Simulation summary

Q: What does MACE-MPA-0 (machine-learned potential) give for TaMoCo5Pt [P4/mmm]?
A: The bulk modulus B_0 is 248 GPa.

Task: estimate the r²SCAN+D3(BJ) result for γ-SeO2 [Pmc21] (-1% biaxial strain in the (001) plane) (remark: doubtful).
Answer: average electron effective mass 0.93 m0

Q: What does DFT (r2SCAN) give for Li2TaO3 [C2/m] (Imm2 order)?
A: The atomic volume is 9 Å^3/atom.

Q: What does DD-RSH-CAM give for wolframite indium orthotantalate (+2% biaxial strain in the (010) plane, other dimensions held)?
A: The threshold energy for strong absorption (10 per micrometer) is 6.367 eV, the R(589 nm) is 11.10 %, the index of refraction at 589 nm is 1.999, the extinction coefficient κ (λ = 589 nm) is 0.000, the index of refraction at 193 nm is 2.807 and the extinction coefficient κ (λ = 193 nm) is 0.191.

Q: What does DFT (r2SCAN) give for VMnCoPd [Pmmm] (remark: doubtful)?
A: The orbital moment of the most magnetic element is 0.013 μ_B, the isotropic Poisson ratio (VRH) is 0.279, the speed of sound (longitudinal, polycrystalline) is 5.341 km s⁻¹, the polycrystalline transverse sound velocity is 2.956 km s⁻¹ and the θ_D from elastic constants is 412.6 K.

Q: What does PET-OMat-S (machine-learned potential) give for Sr2UZnO6 [Fm-3m]?
A: The lowest zone-center optical phonon frequency (negative if imaginary) is -167.7 cm⁻¹.

Q: What does WC give for rhombohedral Bi [R-3m] (+2% biaxial strain in the (10-10) plane, other dimensions held)?
A: The density of states N(E) averaged over approximately E_F ± 0.2 eV is 0.133 states/eV per atom, the energy relative to the unstrained structure is 7.176 meV atom⁻¹ and the mean in-plane stress σ_∥ (positive = tensile) is 1.593 GPa.

Q: What does DFT (PBEsol) give for LuCoGaO4 [Cm] (at 6 GPa) (remark: doubtful)?
A: The average electron effective mass is 0.43 m0.

Task: estimate the HLE17 result for NiAs-type NbS [P63/mmc] (+3% uniaxial strain along [1-100]).
Answer: density of states N(E) averaged over approximately E_F ± 0.2 eV 0.736 states/eV per atom and average v_F 4.862 10⁵ m/s

Task: estimate the DFT (PBEsol) result for Hg2Cd3S3Se2 [R3m].
Answer: heat of formation -0.4 eV atom⁻¹

Task: estimate the rev-vdW-DF2 result for Hf2SnSe6 [P-31m].
Answer: elastic stiffness coefficient c44 10.00 GPa and isotropic Poisson ratio (VRH) 0.262

Q: What does DFT-LDA give for Sc2SeTe2 [R-3m]?
A: The bulk modulus B_0 is 36 GPa.

Task: estimate the PET-MAD-S 1.6 (machine-learned potential) result for SrLa2Al2Ge4 [P-1] (P-1 order).
Answer: bulk modulus B_0 61 GPa

Task: estimate the DFT-LDA result for CmSe2 [P4/nmm].
Answer: net spin moment 2.3 μB/atom

Task: estimate the DFT (r2SCAN) result for VPd2Au [Cmcm] (remark: not the ground state).
Answer: atomic volume 15 Å^3/atom

Task: estimate the GW (G₀W₀@r²SCAN) result for MgGa2SiAs4 [Fmm2].
Answer: computed band gap 1.7 eV

Q: What does DFT (PBEsol) give for 4BS (Pb5SO8) (+2% biaxial strain in the (001) plane, other dimensions held)?
A: The energy relative to the unstrained structure is 2.887 meV atom⁻¹ and the mean in-plane stress σ_∥ (positive = tensile) is 1.193 GPa.

Task: estimate the TASK result for Ag3AuHg2O8 [P-1] (remark: doubtful).
Answer: hole effective mass (harmonic mean over directions) 3.119 m0

Task: estimate the HSE06+D3 result for carbon diselenide [P4_2/mnm] (remark: doubtful: it relaxed to a cell whose proportions differ from the given one's by over 8%).
Answer: computed E_g (direct) 3.263 eV and hole effective mass (harmonic mean over directions) 0.938 m0

Task: estimate the AM05 result for CoRh3As4P4 [P1] (remark: doubtful: it includes the strain energy of another functional's geometry).
Answer: heat of formation -0.6 eV atom⁻¹

Q: What does OFR2 give for NbMnRhAl [F-43m]?
A: The density of states N(E) averaged over approximately E_F ± 0.2 eV is 0.039 states/eV per atom.

Task: estimate the SevenNet-0 (machine-learned potential) result for Fe5Co3NiPd [Cm].
Answer: atomic volume 12 Å^3/atom

Q: What does HSE06+D3 give for C2H6Zn [P2_1/c] (at 2 GPa)?
A: The computed E_g (direct) is 5.683 eV.

Q: What does DFT (r2SCAN) give for Hf2WPt [P4/mmm]?
A: The heat of formation is -0.6 eV atom⁻¹.